DFT results

amorphous HfO2 with 6.7 OH per nm², ZrCl4 adsorbed, 1.19 nm² cell by r2SCAN+rVV10 (remark: includes a surface proton's move; one patch of a glass that a learned potential made) → difference in cell dipole moment, after minus before adsorption (positive if its positive end points outward) -0.79 e Å, zero-point vibrational energy correction to E_ads 0.09 eV, entropy change on adsorption (harmonic approximation, 250 °C, 1 bar) -210 J/(mol K)
NH2-functionalized α-cristobalite SiO2(101) (4.9 groups nm⁻²), (dimethylamino)trimethylsilane adsorbed, in-plane cell area 1.63 nm² by r2SCAN+rVV10 (remark: the slab has a lower form; the surface is metastable, as it has a lower form) → difference in cell dipole moment, after minus before adsorption (positive if its positive end points outward) -0.01 e Å, zero-point vibrational energy correction to E_ads 0.03 eV, entropy change on adsorption (harmonic approximation, 250 °C, 1 bar) -172 J/(mol K)
TiN(111) with a full monolayer of O at the next-layer N lattice sites and 1/3 ML H bonded to O, bis(cyclopentadienyl)cobalt adsorbed, in-plane cell area 0.93 nm² by r2SCAN+rVV10 → difference in cell dipole moment, after minus before adsorption (positive if its positive end points outward) 0.42 e Å, work-function shift on adsorption -0.82 eV, zero-point vibrational energy correction to E_ads 0.07 eV, entropy change on adsorption (harmonic approximation, 250 °C, 1 bar) -186 J/(mol K)
amorphous InGaZnO4 with 6.9×10¹⁴ OH/cm², tricarbonyl(trimethylenemethane)ruthenium adsorbed, in-plane cell area 1.16 nm² by r2SCAN+rVV10 (remark: one patch of a glass that a learned potential made; the slab has a lower form) → difference in cell dipole moment, after minus before adsorption (positive if its positive end points outward) -0.08 e Å, zero-point vibrational energy correction to E_ads 0.02 eV, entropy change on adsorption (harmonic approximation, 250 °C, 1 bar) -176 J/(mol K)
a-Si2N2O with NH2, OH and NH surface densities of 1.7, 3.4 and 3.4 nm⁻², PH3 adsorbed, in-plane cell area 1.18 nm² by r2SCAN+rVV10 (remark: one patch of a glass that a learned potential made; the slab has a lower form) → difference in cell dipole moment, after minus before adsorption (positive if its positive end points outward) 0.03 e Å, zero-point vibrational energy correction to E_ads 0.05 eV, entropy change on adsorption (harmonic approximation, 250 °C, 1 bar) -115 J/(mol K)
clean Cu(100), HfCl4 adsorbed, in-plane cell area 1.01 nm² by r2SCAN+rVV10 → difference in cell dipole moment, after minus before adsorption (positive if its positive end points outward) -0.13 e Å, work-function shift on adsorption 0.18 eV, zero-point vibrational energy correction to E_ads 0.01 eV, entropy change on adsorption (harmonic approximation, 250 °C, 1 bar) -175 J/(mol K)
amorphous Al2O3 with 7.2 OH per nm², methoxytrimethylsilane adsorbed, 1.11 nm² cell by r2SCAN+rVV10 (remark: one patch of a glass that a learned potential made; the slab has a lower form) → difference in cell dipole moment, after minus before adsorption (positive if its positive end points outward) 0.49 e Å, zero-point vibrational energy correction to E_ads 0.08 eV, entropy change on adsorption (harmonic approximation, 250 °C, 1 bar) -208 J/(mol K)
amorphous Ta2O5 with 4.7×10¹⁴ OH/cm², Mo(CO)6 adsorbed, in-plane cell area 1.27 nm² by r2SCAN+rVV10 (remark: one patch of a glass that a learned potential made; the slab has a lower form) → difference in cell dipole moment, after minus before adsorption (positive if its positive end points outward) -0.08 e Å, zero-point vibrational energy correction to E_ads 0.02 eV, entropy change on adsorption (harmonic approximation, 250 °C, 1 bar) -178 J/(mol K)
clean Ru(0001), pentanenitrile adsorbed, in-plane cell area 1.01 nm² by r2SCAN+rVV10 → difference in cell dipole moment, after minus before adsorption (positive if its positive end points outward) 0.46 e Å, work-function shift on adsorption -0.84 eV, zero-point vibrational energy correction to E_ads -0.06 eV, entropy change on adsorption (harmonic approximation, 250 °C, 1 bar) -203 J/(mol K)
Si0.5Ge0.5(100)-(2×1), with one H on each dimer atom, HfCl4 adsorbed, 1.22 nm² cell by r2SCAN+rVV10 (remark: one random arrangement of the alloy) → difference in cell dipole moment, after minus before adsorption (positive if its positive end points outward) -0.27 e Å, zero-point vibrational energy correction to E_ads 0.01 eV, entropy change on adsorption (harmonic approximation, 250 °C, 1 bar) -160 J/(mol K)
β-Si3N4(0001) with 6.0 OH and 6.0 NH per nm², aniline adsorbed, 1.50 nm² cell by r2SCAN+rVV10 (remark: the slab has a lower form) → difference in cell dipole moment, after minus before adsorption (positive if its positive end points outward) 0.13 e Å, zero-point vibrational energy correction to E_ads 0.04 eV, entropy change on adsorption (harmonic approximation, 250 °C, 1 bar) -171 J/(mol K)
clean Mo(110), (cyclopentadienyl)trimethoxohafnium adsorbed, in-plane cell area 1.12 nm² by r2SCAN+rVV10 → difference in cell dipole moment, after minus before adsorption (positive if its positive end points outward) 0.69 e Å, work-function shift on adsorption -1.14 eV, zero-point vibrational energy correction to E_ads 0.05 eV, entropy change on adsorption (harmonic approximation, 250 °C, 1 bar) -291 J/(mol K)
clean (001) surface of C54-TiSi2, acetylacetone (enol) adsorbed, in-plane cell area 1.57 nm² by r2SCAN+rVV10 (remark: the slab has a lower form) → difference in cell dipole moment, after minus before adsorption (positive if its positive end points outward) 0.40 e Å, work-function shift on adsorption -0.47 eV, zero-point vibrational energy correction to E_ads 0.00 eV, entropy change on adsorption (harmonic approximation, 250 °C, 1 bar) -204 J/(mol K)
bare W(110), 1-hexene adsorbed, 1.13 nm² cell by r2SCAN+rVV10 → difference in cell dipole moment, after minus before adsorption (positive if its positive end points outward) 0.52 e Å, work-function shift on adsorption -0.84 eV, zero-point vibrational energy correction to E_ads -0.10 eV, entropy change on adsorption (harmonic approximation, 250 °C, 1 bar) -211 J/(mol K)
H-terminated Si(100)-(2×1), one H per surface dimer atom, pyridine adsorbed, in-plane cell area 1.18 nm² by r2SCAN+rVV10 → difference in cell dipole moment, after minus before adsorption (positive if its positive end points outward) 0.52 e Å, zero-point vibrational energy correction to E_ads 0.02 eV, entropy change on adsorption (harmonic approximation, 250 °C, 1 bar) -143 J/(mol K)
amorphous TiO2 with 4.1 OH per nm², 3-hexyne adsorbed, 1.46 nm² cell by r2SCAN+rVV10 (remark: one patch of a glass that a learned potential made) → difference in cell dipole moment, after minus before adsorption (positive if its positive end points outward) 0.10 e Å, zero-point vibrational energy correction to E_ads 0.04 eV, entropy change on adsorption (harmonic approximation, 250 °C, 1 bar) -168 J/(mol K)
a-MoO3 with 4.1 OH/nm² (Mo native oxide model), butanethiol adsorbed, in-plane cell area 1.46 nm² by r2SCAN+rVV10 (remark: one patch of a glass that a learned potential made) → difference in cell dipole moment, after minus before adsorption (positive if its positive end points outward) 0.17 e Å, zero-point vibrational energy correction to E_ads 0.05 eV, entropy change on adsorption (harmonic approximation, 250 °C, 1 bar) -183 J/(mol K)
amorphous WO3 slab with a surface OH density of 4.1 per nm², modeling the native oxide on tungsten, dimethylbis(methylcyclopentadienyl)hafnium adsorbed, in-plane cell area 1.46 nm² by r2SCAN+rVV10 (remark: one patch of a glass that a learned potential made) → difference in cell dipole moment, after minus before adsorption (positive if its positive end points outward) 0.25 e Å, zero-point vibrational energy correction to E_ads 0.02 eV, entropy change on adsorption (harmonic approximation, 250 °C, 1 bar) -189 J/(mol K)
clean (100)-oriented TiC surface, butanethiol adsorbed, in-plane cell area 1.21 nm² by r2SCAN+rVV10 → difference in cell dipole moment, after minus before adsorption (positive if its positive end points outward) 0.40 e Å, work-function shift on adsorption -0.60 eV, zero-point vibrational energy correction to E_ads 0.02 eV, entropy change on adsorption (harmonic approximation, 250 °C, 1 bar) -179 J/(mol K)
Cu2O(100) with a bridging OH density of 5.6 nm⁻², as a model of the native oxide on Cu, butylphosphonic acid adsorbed, in-plane cell area 1.43 nm² by r2SCAN+rVV10 → difference in cell dipole moment, after minus before adsorption (positive if its positive end points outward) 0.17 e Å, zero-point vibrational energy correction to E_ads 0.08 eV, entropy change on adsorption (harmonic approximation, 250 °C, 1 bar) -241 J/(mol K)